Computed values

formula & symmetry & system & expt. & method & remark & result \\
\hline
In6Te2Se3S & P3m1, no. 156 & - & - & PBEsol+D3(BJ) & doubtful: it includes the strain energy of another functional's geometry & formation energy per atom -0.34 eV/atom \\
Cs2ScI5 & P4/mmm, no. 123 & +1.5% uniaxial strain along [001] & - & HSE06+BSE & - & binding energy Eb of the lowest-energy direct exciton 1.231 eV; E_opt (first bright exciton) 2.188 eV \\
Ca5BiPO2 & Cm, no. 8 & - & - & HSE & - & calculated Eg^dir 2.088 eV; median energy of optical transitions 4.435 eV \\
ZrPd2NiSi4 & Pm, no. 6 & +1.5% biaxial strain in the (100) plane & - & GGA-PBEsol & - & atomic volume 14.6 Å³/atom \\
Nb2Co2In & P4/mbm, no. 127 & +1.5% uniaxial strain along [100] & - & GGA-PBEsol & - & atomic volume 14.9 Å³/atom \\
CrFe5In2 & I4/mmm, no. 139 & - & - & PET-OMat-S (machine-learned potential) & - & atomic volume 14.1 Å³/atom \\
Al6N2P3As & P3m1, no. 156 & at 2 GPa & - & GAM & - & calculated energy gap 0.00 eV \\
WMo2TaSe8 & P3m1, no. 156 & - & - & r2SCAN+D3(BJ) & - & formation energy per atom -0.75 eV/atom \\
CuNb2O6 & P42/mnm & - & CuNb2O6 (phase not stated): band gap 1.9 eV (powder, p-type, solution combustion synthesis, calcined at 600 C) & GGA-PBEsol & - & calculated energy gap 0.00 eV \\
ZrRuCoIn & F-43m, no. 216 & - & - & HISS & - & atomic volume 15.7 Å³/atom \\
Fe3Mn2Pt4Au3 & P2/m & - & - & HSE & doubtful: it includes the strain energy of another functional's geometry & formation energy per atom -0.35 eV/atom \\
C3H12InN & R3m & at 3 GPa & - & G0W0+BSE & - & binding energy Eb of the lowest-energy direct exciton 1.473 eV; E_opt (first bright exciton) 5.697 eV; refractive index at 589 nm including excitonic effects 1.757 \\
RbYO2 & R-3m, no. 166 & +1.12% shear strain between [11-20] and [1-100] & - & GGA-PBEsol & doubtful & direction-averaged hole mass mh (harmonic mean) 1.027 m₀ \\
CsKMgPb & P21/m, no. 11 & - & - & r²SCAN & - & unit-cell edge length a 7.129 angstrom; unit cell dimension b 6.661 angstrom; c-axis lattice parameter 7.760 angstrom; crystal density 3.779 g/cm3; average nearest-neighbour interatomic distance 3.368 angstrom; cell angle beta (conventional cell) 105.8 deg \\
C54 TiSi2 & Fddd, no. 70 & - & - & MS-B86bl & - & near-Fermi-level density of states (DOS, window half-width ≈ 0.2 eV) 0.354 states/eV per atom \\
LiZr3O6 & Cm, no. 8 & - & - & MACE-MPA-0 (machine-learned potential) & - & lowest zone-center optical phonon frequency (negative if imaginary) 77.95 1/cm \\